HSE06 predicts that a Sc atom occupying an In lattice site in bixbyite In<sub>2</sub>O<sub>3</sub> [Ia-3] (6-fold O-coordinated In site, mean distance 2.19 Å, total magnetic moment 1 μB for q = +1 and 0 μB for q = 0) (remark: such values missed their lab check) has an effective phonon energy ħΩ in charge state +1, along the +1/0 configuration coordinate of 25 meV, a relaxation energy in charge state 0, from the equilibrium geometry of charge state +1 of 1.13 eV, a Huang–Rhys factor in charge state 0, starting from the geometry of charge state +1 of 30, an effective phonon energy ħΩ in charge state 0, along the +1/0 configuration coordinate of 34 meV and a PL band width W(0 K) for electron capture by the +1 state of 0.52 eV.

HSE06 on r2SCAN geometries predicts that an O atom (bonded to 2 Ga and 1 Zn; 3.33 Å from the defect) at interstitial H (charge -1; as a hydroxyl; nearest metals Zn at 2.6 Å, In at 2.8 Å, Ga at 2.9 Å, Ga at 2.9 Å and In at 3.1 Å) in low-density a-InGaZnO<sub>4</sub> model with ρ = 5.53 g·cm⁻³ (remark: such values missed their lab check; a learned potential made the glass; it may ionize in a larger cell; metals trap two of the electrons, and in HSE06 such forms are almost never as stable as charge +1) has a ¹⁷O quadrupole coupling constant (C_Q) of 5.00 MHz.

HSE06 on r2SCAN+rVV10 geometries predicts that Al-doped polar orthorhombic ZrO<sub>2</sub> (Pca2₁) with Al on 6.25% of cation sites and charge-compensating vacancies on 1.56% of O sites (epitaxially strained to the (001) plane of the polar phase at 0% biaxial strain, in its own lowest-energy orientation, single Zr<sub>30</sub>Al<sub>2</sub>O<sub>63</sub> SQS) (remark: not checked against measurements) has a theoretical bandgap energy (counting any defect levels) of 5.2 eV.

ωB97M-V/C-PCM//B3LYP-D4 gives the combined attack of H<sub>3</sub>PO<sub>4</sub>(aq) and H<sub>3</sub>O⁺(aq) that cleaves the Si–N bond in silicon nitride modeled as the cluster Si(OH)<sub>3</sub>-NH<sub>2</sub> (explicit solvation by 3 extra waters, 1 molar etchant in preassociated form, associative channel) (remark: this method missed its lab check; ωB97M-V's Si-N barriers are far below those from measured etch rates) a free energy of activation ΔG<sub>act</sub> (25 °C, max. rise from reactants or any prior minimum) of 17.6 kJ mol⁻¹ and a log₁₀(k<sub>TST</sub>/s⁻¹) per bond (25 °C, [preassociated etchant] = 1 M) of 9.7.

HSE06-D3//r2SCAN+rVV10 gives BF3 adsorbed on bare Si(100), with buckled dimers (p(2×2)) (coverage 0.85 per nm², intact) (remark: the same calculation in r2SCAN+rVV10 missed its lab check; at best metastable, as a reacted form is lower in r2SCAN+rVV10) an E<sub>slab</sub>+ads − E<sub>slab</sub> − E<sub>ads</sub>,free of -0.27 eV.

PBEsol on HSE06 geometries gives an Al atom occupying a Si lattice site complexed with a C monovacancy in 4H-SiC (4H polytype, charge 0, spin 1/2, on the hexagonal site of C and the quasi-cubic site of Si, about Cs symmetry, nucleus: Al with 3 C at 1.96 to 1.97 Å, part of the defect, 3.11 Å from the atom with the most spin) a quadrupole coupling constant C<sub>Q</sub>(²⁷Al) of 21.0 MHz and a net unpaired spin inside the atomic Voronoi polyhedron of 0.029 electrons.

HSE06 + Boltzmann transport with a constant mean free path gives Lu<sub>6</sub>Ni<sub>2</sub>Sn [Immm] (crystal structure from r²SCAN, cell edges a, b, c in order of increasing length) (remark: the same calculation in r2SCAN missed its lab check) an ordinary Hall coefficient R<sub>0</sub> at 295 K in a weak field parallel to a (negative for electron-like carriers) of -27.9 ×10⁻¹⁰ m³/C, an ordinary R<sub>H</sub> (B ∥ b, B → 0, 295 K) of 5.01 ×10⁻¹⁰ m³/C, a normal Hall coefficient at 295 K in a weak magnetic field parallel to c (negative for n-type conduction) of -8.99 ×10⁻¹⁰ m³/C and an ordinary Hall coefficient R<sub>0</sub> in the weak-field limit at 295 K, averaged over directions (negative for electron-like carriers) of -10.6 ×10⁻¹⁰ m³/C.

transition-state theory on optB88-vdW//r2SCAN+rVV10 gives MoCl5 adsorbed on a full inhibitor layer of acetylacetone (enol) (bound by Hacac + OH* → C5H7O2* + H2O; 3.1 per nm²) on a-Ta<sub>2</sub>O<sub>5</sub> slab with 4.7 surface OH per nm² (lateral cell area: 1.27 nm²) (remark: not checked against measurements; one patch of a glass that a learned potential made; the slab has a lower form; with estimated vibrations) an activation energy for molecular desorption from the Arrhenius equation at 400 °C of 1.02 eV, a log10 of the rate constant for non-dissociative desorption in s⁻¹ at 250 °C of 7.1, a log10 of the rate constant for non-dissociative desorption in s⁻¹ at 400 °C of 9.3 and a log10 of the rate constant for non-dissociative desorption in s⁻¹ at 550 °C of 10.7.

PBEsol ΔSCF on r2SCAN+rVV10 geometries gives a surface Pt atom (bonded to 9 Pt, and to Cl of the adsorbate; level with the adsorbate-free surface's top heavy atom; one of 3 alike) beside the adsorbed product of the step MoO2Cl2 → MoO2Cl* + Cl* on bare Pt(111) (coverage 0.94 per nm²) (remark: its lab check passed, but had no case like this; the program warned about the relaxation's electronic state; the product may have lower forms) a Pt 4f7/2 core-level binding energy (CLBE, Fermi-level reference, aligned to one measured peak) of 70.94 eV and a Pt 4f7/2 chemical shift referenced to the substrate's own Pt 4f7/2 line of -0.13 eV.

rev-vdW-DF2 gives Ru(EtCp)2 adsorbed on Co(0001), with a full layer of H in fcc hollows (undissociated, 1.19 molecules/nm²) (remark: not checked against measurements; a dense layer's value rather than a lone molecule's) an E<sub>slab</sub>+ads − E<sub>slab</sub> − E<sub>ads</sub>,free of -0.89 eV.

ωB97X-D3(BJ) predicts that the transition state of the gas-phase abstraction CuI + CH3 → Cu + CH3I (on the doublet potential energy surface) has a bond-breaking Cu···I distance of 2.46 Å, a Cu-I Mayer bond order (breaking bond) of 0.78, a length of the developing carbon–iodine bond of 2.47 Å and a Mayer bond order (MBO) of the C–I bond being formed of 0.49.

r2SCAN+rVV10 gives 6 Ru atoms clustered on an α-cristobalite SiO<sub>2</sub>(101) surface having 4.9 single surface hydroxyls (one OH per Si) per nm² (lowest-energy structure found, unreacted with the surface) (remark: this method missed its lab check; may include a change of the surface itself; rests on an intact structure that is metastable against reacting with the surface) an E<sub>b</sub>/n relative to isolated adatoms (positive = attractive) of 2.85 eV, a ΔE per atom relative to bulk metal of 3.06 eV, a mean adsorption energy per atom relative to free atoms (positive = exothermic) of 3.61 eV, an energy required to break up into separate 4- and 2-atom clusters on the surface of 5.27 eV and an energy required to break up into separate 3- and 3-atom clusters on the surface of 5.29 eV.